Simulation summary

CaLa2TiO6 (C2/m, No. 12); HSE06; Ca-site bond length averaged over the 6 nearest neighbours: 2.286 Å